an O vacancy in a stack of monoclinic HfO2(010) between TiN(001) electrodes (4.3 Å from the electrode's outer plane at interface 1, in the monoclinic HfO2, at a site bonded to 3 Hf, 9.4×10¹³ per cm²) was studied in LAK (remark: one site in one model; not checked against measurements), where its formation energy at the electrode's Fermi level (against O2 molecules) equals 6.17 eV, its scavenging energy to move this site's O into the electrode (negative if favourable) (on an inner site of the electrode's N, which is pushed towards the interface or into it) equals 6.43 eV, its scavenging energy to move this site's O into the electrode (negative if favourable) (in a vacancy of N that the electrode already has) equals 1.73 eV and its energy to move this site's O to the nearer interface (negative if favourable) equals -0.37 eV.

Within LAK, C in place of O in a stack of (001) monoclinic HfO₂ between (001) TaN electrodes (2.2 Å from the electrode's outer plane at interface 1, at a site bonded to 2 Hf + 1 Ta, 7.5×10¹³ per cm²) (remark: one site in one model; not checked against measurements) is found to have a formation energy at the electrode's Fermi level (against graphite and O2 molecules) of 5.11 eV.

Within LAK, La on Al's site in a stack of amorphous Al2O3 between Mo(110) electrodes with 6.2 more O per nm² (5.5 Å from the electrode's outer plane at interface 1, in the amorphous Al2O3, at a site bonded to 5 O, 8.9×10¹³ per cm²) (remark: one site in one model; the defect moves or rebonds away from this site; includes a wider rearrangement of the stack; not checked against measurements) is found to have a formation energy at the electrode's Fermi level (against double hcp La and fcc Al) of -0.39 eV.

O_N in an amorphous-Ta₂O₅ stack between TiN(001) electrodes carrying 5.2×10¹⁴ additional O per cm² (in the electrode's outer plane at interface 1, at a site bonded to 5 Ti, 8.6×10¹³ per cm²) was studied in DFT-HSE06 (remark: one site in one model; not checked against measurements), where its formation energy at the electrode's Fermi level (against O2 molecules and N2 molecules) equals -2.54 eV.

Within LAK, interstitial O in a stack of monoclinic ZrO2(010) between TiN(001) electrodes with 5.5 more O per nm² (1.8 Å from the electrode's outer plane at interface 2, 9.2×10¹³ per cm²) (remark: one site in one model; the defect moves or rebonds away from this site; includes a wider rearrangement of the stack; not checked against measurements) is found to have a formation energy at the electrode's Fermi level (against O2 molecules) of -1.95 eV.

interstitial H in a stack of monoclinic HfO2(010) between W(110) electrodes with 5.6 more O per nm² (10.4 Å from the electrode's outer plane at interface 1, in the monoclinic HfO2, 9.4×10¹³ per cm²) was studied in DFT-HSE06 (remark: one site in one model; only one void was searched; not checked against measurements), where its formation energy at the electrode's Fermi level (against H2 molecules) equals 1.40 eV.